Computed values

Formula	Symmetry	System	Functional	Remark	Result
amorphous SiO2 with a surface OH density of 4.1 nm⁻²	-	C atom (in a molecule with no bond to the surface; bonded to 3 H and C; 3.2 Å above the adsorbate-free surface's top heavy atom; one of 2 alike) of intact adsorbed GaEt3, adsorbed at an areal density of 0.69/nm²	PBEsol ΔSCF on r²SCAN+rVV10 geometries	not checked against measurements; one small patch, and a learned potential made the glass; the surface is metastable, as it has a lower form	C 1s chemical shift ΔEb against C with 3 H and one C as neighbours in triethylgallium vapour -1.07 eV
amorphous TiO2 with 4.1 OH per nm²	-	reaction O-H* + Hf(NMe2)4 → O-Hf(NMe2)3* + HNMe2 (Hf(NMe2)4 = tetrakis(dimethylamido)hafnium) at a full inhibitor layer of butanethiol (bound by BuSH + OH* → C4H9S* + H2O; 2.7 per nm²), less one molecule per cell,, 1.46 nm² cell, gas at 10 Pa	transition-state theory on r²SCAN+rVV10	not checked against measurements; from a constrained structure, not a true saddle; one patch of a glass that a learned potential made; the true top may be higher; with estimated vibrations	log10 of the net rate per site in s⁻¹ at 150 °C, for this reaction in the absence of competing ones 4.1; log10 of the net rate per site in s⁻¹ at 250 °C, for this reaction in the absence of competing ones 4.1; log10 of the net rate per site in s⁻¹ at 350 °C, for this reaction in the absence of competing ones 4.0
the reaction HN(CH3)2* → CH3NHCH2* + H* on Co(0001)	-	-	harmonic transition-state theory on optB88-vdW//rev-vdW-DF2	the same calculation in rev-vdW-DF2 missed its lab check on barriers	log10 kf(200 °C) in s⁻¹ 3.9; log10 kf(300 °C) in s⁻¹ 5.4; log10 kf(400 °C) in s⁻¹ 6.4; log10 kb (s⁻¹ per site, unit coverages) at 300 °C 5.3; log10 γ at 300 °C, γ = reaction probability per gas-surface collision -2.2
solid SnBr4	-	molecular crystal, space group P21/c, 4 formula units per primitive cell	PBE0-D4//rev-vdW-DF2	the same calculation in rev-vdW-DF2 missed its lab check on differences between like compounds	static energy of sublimation ΔE_sub, phonons and molecular vibrations excluded 75.0 kJ mol⁻¹; ΔH_sub(298 K) 70.0 kJ mol⁻¹; D4 London dispersion contribution to the sublimation energy (no vibrations) 84.2 kJ mol⁻¹
aqueous oxidation of the Si-H bond of Si(OSiH3)3-H (a cluster model of silicon's native oxide) by H2O2 with HF	-	3 extra waters included explicitly, relative to the preassociated etchant at 1 M, multistep oxidation path	ωB97M-V/SMD//B3LYP-D4	this method missed its lab check	G(reactant complex) − G(separated reactants) at 25 °C 36.9 kJ mol⁻¹; G(adduct intermediate) − G(separated reactants) at 25 °C 82.9 kJ mol⁻¹; ΔG(TS2) vs. separated reactants (O–H formation, Si–H and O–O scission, H transfer, 25 °C) 129.5 kJ mol⁻¹; G(product complex) − G(separated reactants) at 25 °C -423.9 kJ mol⁻¹
Ni2In3	P-3m1	(10-11) single crystal, in-plane transport perpendicular to [-12-10], fully diffuse surface scattering (p = 0)	r²SCAN + a Boltzmann size-effect model	not checked against measurements; its bulk resistivity comes from a calculation that missed its lab check	resistivity at 295 K for a film thickness of 5 nm 29.8 uOhm cm; resistivity at 295 K for a film thickness of 10 nm 19.7 uOhm cm; resistivity at 295 K for a film thickness of 20 nm 14.2 uOhm cm
a-InGaZnO4	-	Ga atom (bonded to 5 O; 3.25 Å from the defect) at interstitial H (charge -1; as a hydroxyl; nearest metals Zn at 2.3 Å, Zn at 2.5 Å, Zn at 2.6 Å, In at 2.7 Å and Ga at 3.3 Å)	HSE06 on r²SCAN geometries	such values missed their lab check; a learned potential made the glass; it may ionize in a larger cell; metals trap two of the electrons, and in HSE06 such forms are almost never as stable as charge +1	⁷¹Ga quadrupolar coupling constant C_Q 11.7 MHz
alpha-aluminum trifluoride	-	Cr(Al), chemical potentials referenced to the elemental phases	rev-vdW-DF2 with HSE06 band edges	not checked against measurements	defect formation enthalpy with the Fermi energy at midgap 3.80 eV; stable charge state q at midgap EF 0.00 e